DFT results

We ran r2SCAN+rVV10 on the etch step (*O)TiF3 + HF(g) → *OH + TiF4(g) (HF breaking the last Ti-O back bond; once the site has reacted with 2 HF; Ti in place of the reacting Si atom; the site also has a dative bond to *OH) on α-cristobalite SiO2(101) with 4.9 single silanols per nm² (1.63 nm² cell) and found that its Ti-F distance at the transition state (a bond that the reaction forms) is 2.36 Å, its O-H distance at the transition state (a bond that the reaction forms) is 1.19 Å, its F-H distance at the transition state (a bond that the reaction breaks) is 1.13 Å, its Ti-O distance at the transition state (a bond that the reaction breaks, shortest of 3) is 2.14 Å and its Ti-O distance at the transition state (a bond that the reaction breaks, longest of 3) is 2.40 Å.